[r²SCAN+D3(BJ)-ATM] Al2TaNbO8 (space group Immm, orthorhombic) (remark: doubtful: it includes the strain energy of another functional's geometry): ΔE_mix vs. Cmmm AlNbO4 and Cmmm AlTaO4 = 0.267 meV/atom